First-principles data

Q: What does PBEsol give for Mn<sub>2</sub>MoN [R3m] (-2% biaxial strain in the (11-20) plane)?
A: The density of states within about 0.2 eV of the Fermi level is 1.015 states/eV per atom, the mean Fermi velocity is 2.585 10⁵ m/s, the spin polarisation near the Fermi level is -4.01 %, the largest spin moment on one atom is 0.878 μB, the energy relative to the unstrained cell is 12.65 meV/atom and the mean in-plane stress, positive in tension is -10.21 GPa.

Q: What does PBEsol give for hexagonal ZrO?
A: The density of states within about 0.2 eV of the Fermi level is 0.052 states/eV per atom.

Q: What does HSE06 give for Co4PdCu [P-6] (on the lattice of Co4NiCu)?
A: The density of states within about 0.2 eV of the Fermi level is 0.368 states/eV per atom, the spin polarisation near the Fermi level is -42.62 % and the largest spin moment on one atom is 2.119 μB.

Task: estimate the r2SCAN result for SrAg<sub>2</sub>Pt [Cmcm] (on the lattice of SrMg2Pt).
Answer: density of states within about 0.2 eV of the Fermi level 0.322 states/eV per atom

Task: estimate the r2SCAN+rVV10 result for Ti<sub>3</sub>V<sub>2</sub>N<sub>4</sub> [C2/m] (at 16 GPa).
Answer: density of states within about 0.2 eV of the Fermi level 0.247 states/eV per atom

Q: What does HSE06 give for NpTe [Fm-3m]?
A: The density of states within about 0.2 eV of the Fermi level is 1.646 states/eV per atom, the spin polarisation near the Fermi level is 80.56 % and the largest spin moment on one atom is 3.992 μB.

Task: estimate the r2SCAN result for CuSiP<sub>2</sub> [I-42d] (-2.4% uniaxial strain along [100]).
Answer: density of states within about 0.2 eV of the Fermi level 0.517 states/eV per atom, energy relative to the unstrained cell -0.087 meV/atom and uniaxial stress, positive in tension -0.155 GPa

Task: estimate the HSE06 result for W<sub>3</sub>Au [Pm-3n].
Answer: density of states within about 0.2 eV of the Fermi level 0.490 states/eV per atom

Task: estimate the PBEsol result for NbW<sub>2</sub>Pt<sub>2</sub>Al<sub>4</sub> [C222] (at 8 GPa) (remark: doubtful: the average over energy may be far from the value at the Fermi level itself, and can even change the other way).
Answer: density of states within about 0.2 eV of the Fermi level 0.693 states/eV per atom

Task: estimate the MS1 result for U<sub>2</sub>Mn [P6/mmm].
Answer: density of states within about 0.2 eV of the Fermi level 1.420 states/eV per atom, mean Fermi velocity 2.422 10⁵ m/s, spin polarisation near the Fermi level 18.12 % and largest spin moment on one atom 2.522 μB

Q: What does r2SCAN+rVV10 give for V<sub>3</sub>B<sub>4</sub> [Immm] (-3% uniaxial strain along [001])?
A: The density of states within about 0.2 eV of the Fermi level is 0.380 states/eV per atom.

Q: What does optPBE-vdW give for TmZnAl [P6<sub>3</sub>/mmc]?
A: The density of states within about 0.2 eV of the Fermi level is 2.854 states/eV per atom, the spin polarisation near the Fermi level is -82.41 % and the largest spin moment on one atom is 1.330 μB.